Simulation summary

crystal & symmetry & method & remark & direct absorption onset at α = 1 μm⁻¹ [eV] & theoretical energy difference ΔE (absorption onset minus band gap) [eV] & direct absorption onset at α = 10 μm⁻¹ [eV] & linear absorption coefficient (direct transitions, 589 nm) [per μm] & maximum theoretical PV efficiency for a 0.5-micrometer-thick absorber (direct absorption only) [%] \\
\hline
orthorhombic Ag2GeBr4 & Fdd2 & r²SCAN+rVV10 shifted to the HSE06 gap & - & 3.40 & 0.44 & 3.70 & 0.00 & 1.8 \\
monoclinic Cs3Pr2PmS6 & C2/m & r²SCAN+rVV10 shifted to the HSE06 gap & 4f levels left out & 3.38 & 0.38 & 3.54 & 0.00 & 1.6 \\
hexagonal MgTe & P63/m & r²SCAN+rVV10 shifted to the HSE06 gap & - & 3.58 & 0.09 & 4.13 & 0.00 & 1.0 \\
trigonal NaLiSnF6 & P-31c & r²SCAN shifted to the HSE06 gap & - & 8.07 & 0.14 & 8.49 & 0.00 & 0.0 \\
monoclinic Ra2AlCmO5 & P21/m & r²SCAN shifted to the HSE06 gap & - & 4.25 & 0.40 & 5.55 & 0.00 & 0.0 \\
NaBrF4 & I4/mcm & r²SCAN shifted to the HSE06 gap & - & 6.11 & 1.25 & 6.33 & 0.00 & 0.0 \\
tetragonal K2CdZr(C2O4)4·8H2O & I-4 & r²SCAN+rVV10 shifted to the HSE06 gap & - & 5.28 & 0.54 & 6.16 & 0.00 & 0.0 \\
KCa2TcN4 & Pmn21 & r²SCAN shifted to the HSE06 gap & - & 3.49 & 0.14 & 3.57 & 0.00 & 1.2 \\
ZnGeO3 & C2/c & r²SCAN shifted to the HSE06 gap & - & 4.40 & 0.53 & 5.37 & 0.00 & 0.0 \\
Na2Y2NpS6 & C2/m & r²SCAN+rVV10 shifted to the HSE06 gap & - & 3.19 & 0.22 & 3.97 & 0.00 & 2.1 \\
monoclinic ZnSeO3 & C2/m & r²SCAN+rVV10 shifted to the HSE06 gap & - & 4.82 & 0.34 & 5.30 & 0.00 & 0.0 \\
triclinic C25H25BrO5 & P1 & r²SCAN+rVV10 shifted to the HSE06 gap & - & 4.19 & 0.01 & 4.54 & 0.00 & 0.0 \\